DFT results

At the DFT (r2SCAN) level, La5B2O2N4 [C2/m] shows a L* value of 43, an a* (CIELAB colour) of 11, a CIELAB b* of -8 and a C* of 13.